Simulation summary

According to rev-vdW-DF2, HI* + F* → HF* + I* on Rh(111) (11.9 F/nm² precoverage) (1.01 nm² cell) (remark: not checked against measurements; an adsorbed state may be short-lived) has a reaction energy with each species adsorbed separately of -2.89 eV. According to optB88-vdW//rev-vdW-DF2, CH3OH(ads) → CH3O(ads) + H(ads) on Ru(0001) at a C2H5 precoverage of 5.9 nm⁻² (1.02 nm² cell) (remark: not checked against measurements) has a reaction energy with each species adsorbed separately of -0.32 eV. At the rev-vdW-DF2 level, the reaction Hf(N(CH3)2)4(NH3)* → Hf(N(CH3)2)4(NH2)* + H* on Hf/N-terminated HfN(100) (remark: this method puts whole depositions too far uphill) shows a reaction energy with each species adsorbed separately of -1.84 eV. At the RPBE//rev-vdW-DF2 level, the reaction AlH(dmap)* → Al(dmap)* + H* on Al/Cu-terminated θ-CuAl2(101) (dmap: 1-dimethylamino-2-propoxide) (remark: this method puts whole depositions too far uphill) shows a reaction energy with each species adsorbed separately of -0.12 eV. According to RPBE//r2SCAN+rVV10, the reaction H* + H* → H2(g) (recombinative desorption) at neighbouring atoms of two dimers in one row (Ge-H and Sn-H) on H-covered Ge(001)-2×1 (2.56 nm² cell) (remark: not checked against measurements) has an overall reaction energy, products separated of 0.66 eV, a ΔE_rxn (adsorbed products, before desorption) of 0.69 eV and a product desorption energy of -0.02 eV. At the optB88-vdW//rev-vdW-DF2 level, CH3CH2CH3(a) → CH3CH2CH2(a) + H(a) on the Pt(111) facet (remark: not checked against measurements) shows a reaction energy with each species adsorbed separately of -0.02 eV. According to rev-vdW-DF2, the surface reaction HCOOH* + Br* ⟶ HCOO* + HBr* on the Mo(111) slab (remark: not checked against measurements) has a reaction energy with each species adsorbed separately of 1.43 eV. At the rev-vdW-DF2 level, the reaction AlCl3I* → AlCl3* + I* on Al/Cu-terminated η2-CuAl(001) (axes b < c < a) (remark: this method puts whole depositions too far uphill) shows a reaction energy with each species adsorbed separately of -0.35 eV. According to r2SCAN+rVV10, the reaction O-H* + SiH3(NiPr2) → O-SiH3* + HNiPr2 (first ligand exchange) on hydroxylated rutile SnO2(110) with 4.7 terminal OH and 4.7 bridging OH per nm² (1.29 nm² cell) (remark: not checked against measurements; other bonds change too; sensitive to the slab's thickness; the by-product is still bonded) has an E(adsorbed products) − E(separated reactants), before desorption of -0.65 eV and a product desorption energy of -0.04 eV. According to optB88-vdW//rev-vdW-DF2, the splitting of CH2NH* into CH2* and NH* on the Ni2Al3(10-11) surface with aluminum as the outermost layer (remark: not checked against measurements) has a reaction energy with each species adsorbed separately of -0.88 eV. At the rev-vdW-DF2 level, scission of surface-bound SiBr2(CH3)2 into surface-bound SiBr2CH3 and CH3 on W(110) (remark: not checked against measurements) shows a reaction energy with each species adsorbed separately of -1.62 eV. At the rev-vdW-DF2//r2SCAN+rVV10 level, the reaction O-H* + Hf(NMe2)4 → O-Hf(NMe2)3* + HNMe2 (first ligand exchange) on hydroxylated β-Ga2O3(010), with 5.8 terminal OH and 5.8 bridging OH per nm² (1.37 nm² cell) (remark: not checked against measurements; a surface atom is also pulled from its site; other bonds change too) shows an energy of reaction between isolated reactants and isolated products of -1.41 eV and a product desorption energy of 0.82 eV. At the r2SCAN+rVV10//rev-vdW-DF2 level, the reaction AlH2(EtCp)* → AlH2* + (EtCp)* on Al-terminated NiAl(100) (remark: this method puts whole depositions too far uphill; an adsorbate's ring lies on the surface, and has nearly left its metal) shows a reaction energy with each species adsorbed separately of -0.53 eV. At the optB88-vdW//rev-vdW-DF2 level, HCOOH* dissociation into COOH* + H* on the Ir(211) surface at an acac coverage of 1.6 nm⁻² (1.82 nm² cell, acac: acetylacetonate) (remark: not checked against measurements; the layer rearranges into a lower form than its reference; the layer has a lower arrangement that the search missed; the search may have missed a lower arrangement of the layer) shows a reaction energy with each species adsorbed separately of -1.11 eV. According to HSE06-D3(BJ)//r2SCAN+rVV10 with a ωB97M-V cluster correction, the etch step H(g) → H (on the site's neighbour Ge), with the surface's Ge-Ge parted (the first reaction of H• near the Ge-Ge back bond of (*Ge)(*Si)(*SiH)GeH) on (100) surface of Si0.5Ge0.5 in the 2×1 reconstruction with one H at each end of every dimer (near the site: one Ge that starts bonded to Si at 2.38, Ge at 2.44, Ge at 2.44 and Ge at 2.46 Å, 1.22 nm² cell) (remark: not checked against measurements; one random arrangement of the alloy) has a reaction energy from separated reactants to product of -1.01 eV. According to rev-vdW-DF2//r2SCAN+rVV10, the ligand transfer F* + SiBr4 → Br* + SiFBr3, which hands Br to a top Al atom (originally bonded to 3 O and 3 F) on fluorinated α-Al2O3(0001) with 15.3 F/nm² (1.37 nm² cell) (remark: not checked against measurements; a surface atom is also pulled from its site; the product has a lower form) has an E_rxn, isolated reactants to isolated products of 2.04 eV and an E_des of the gaseous product of 0.32 eV. According to r2SCAN+rVV10, the etch step *NH2 + *NH → *N + NH3(g) (NH3 forming from NH2 and a neighbouring NH; once the site has reacted with 3 HF) on bare ZrN(100) surface (1.36 nm² cell) (remark: not checked against measurements; its electronic state is in doubt; other bonds change too; the initial surface may have a lower form) has a reaction energy to the separated products, at the best site found of 0.81 eV. According to r2SCAN+rVV10//rev-vdW-DF2, the dissociation step MoP(PF3)4(ad) → MoP(PF3)3(ad) + PF3(ad) on β-Mo2N(001) with mixed Mo/N termination (remark: this method puts whole depositions too far uphill; a pose with a barely broken bond is lower) has a reaction energy with each species adsorbed separately of -1.20 eV. According to HSE06-D3(BJ)//r2SCAN+rVV10, the ligand transfer O* + PCl3 → O-PCl2* + Cl*, which hands Cl to a top Ti atom (originally bonded to 5 O) on bare rutile-phase TiO2(110) slab (1.15 nm² cell) (remark: not checked against measurements; its electronic state is in doubt; other bonds change too; sensitive to the slab's thickness) has a reaction energy from the separated reactants to the product of -1.47 eV. At the r2SCAN on r2SCAN+rVV10 geometries level, the reaction Si-O + H2 → Si-H + H-O of one molecule with one Si-O bond in amorphous SiO2 of low density (at one 1.61 Å bond picked as typical, with the attacked Si bonded to 4 O, and the leaving O to 2 Si at an angle of 146° to the bond) (remark: the same calculation in r2SCAN+rVV10 missed its lab check on reaction energies; the glass is a bond-switching model; the attacked bond doesn't fully break) shows a product-state energy with the free molecule plus empty glass as the zero of energy (negative = more stable) of 1.80 eV. At the PBE0-D3(BJ) on r2SCAN+rVV10 geometries level, the reaction P-O + HBr → P-Br + H-O of one molecule with one P-O bond in Si32P4O74 model of phosphosilicate glass with one phosphorus atom per eight silicon atoms (at one 1.56 Å bond picked as typical, with the attacked P bonded to 4 O, and the leaving O to 1 P and 1 Si at an angle of 127° to the bond) (remark: the same calculation in r2SCAN+rVV10 missed its lab check on reaction energies; the glass is a bond-switching model) shows a product-state energy with the free molecule plus empty glass as the zero of energy (negative = more stable) of 0.64 eV. At the r2SCAN+rVV10 level, the reaction Hf-O + H2S → Hf-SH + H-O of one molecule with one Hf-O bond in amorphous HfSiO4 (mean over 3 typical bonds) (remark: this method missed its lab check on reaction energies; a learned potential made the glass; the search is unsure in glasses with a metal; many such bonds gave no path; at some sites the attacked bond doesn't fully break; at some sites it includes a lasting rearrangement of the glass) shows a product-state energy with the free molecule plus empty glass as the zero of energy (negative = more stable) of 0.78 eV. According to r2SCAN on r2SCAN+rVV10 geometries, the reaction Hf-N + H2 → Hf-H + H-N of one molecule with one Hf-N bond in amorphous Hf2Si2O5N2 (at one 2.05 Å bond picked for a low product, with the attacked Hf bonded to 3 N and 3 O, and the leaving N to 1 Si and 2 Hf at angles of 116° and 130° to the bond) (remark: the same calculation in r2SCAN+rVV10 missed its lab check on reaction energies; a learned potential made the glass; other bonds change too; the search is unsure in glasses with a metal; the attacked bond doesn't fully break) has a product-state energy with the free molecule plus empty glass as the zero of energy (negative = more stable) of -0.39 eV. At the HSE06-D3(BJ)//r2SCAN+rVV10 level, the reaction O-H* + Ta(NMe2)5 → O-Ta(NMe2)4* + HNMe2 (first ligand exchange) on hydroxylated bixbyite In2O3(111) with 3.4 bridging OH/nm² (1.78 nm² cell) (remark: not checked against measurements; charge probably enters the slab's conduction band, so it's sensitive to the k-mesh and method) shows an E(adsorbed products) − E(separated reactants), before desorption of -2.26 eV and a product desorption energy of 0.58 eV.